First-principles data

* GeBi2Te4, sheet, +1% uniaxial strain along a shortest lattice vector: r²SCAN mean electron mass 0.11 m_e